DFT results

Crystal & Space group & Case & Functional & Remark & Transition level ε(+/0) measured from the VBM [eV] & Pressure coefficient of ε(+1/0) − E$_{V}$ [meV/GPa] & Pressure coefficient of the (+1/0) transition level relative to the conduction band, as depth below the CBM [meV/GPa] \\
\hline
monoclinic HfO2 & P21/c & Tc on Hf's site, in its lowest form at each charge & DD-r2SCAN & not checked against measurements & 2.20 & 35 & -27 \\